VN (vanadium nitride), (11-20) slab, about 8 Å thick, with W for the outermost V
functional: PBEsol
remark: doubtful
E_vac − EF: 4.90 eV

intermetallic Fe2PtNi(110) surface (space group Pmmm), 4.2 Å film
functional: PBEsol
E_vac − EF: 5.06 eV